CoPd2ZrO6 [P-1] was studied in r2SCAN+U, where its formation energy per atom equals -1.70 eV/atom.

Within r2SCAN, NiPtCu [I4mm] is found to have a G-modulus of 73 GPa and an elastic modulus of 196 GPa.

Within r2SCAN, Li3Mn8Al5 [Pm-3m] is found to have a magnetic moment of 0.00 μ_B/atom.

NiGe2O6 [P42/mnm] was studied in r2SCAN+U, where its mean atomic volume equals 9.1 Å^3/atom.

NiBeB [Pnma] was studied in r2SCAN, where its bulk elastic modulus equals 226 GPa.

Within HSE06, Si3B22C4 [P1] is found to have a calculated smallest direct gap of 2.55 eV.

LiFeSe2 [Cm] was studied in HSE06, where its formation energy per atom equals -0.81 eV/atom.

LuNi4Sn2 [I4/mcm] was studied in r2SCAN, where its mean atomic volume equals 15.7 Å^3/atom.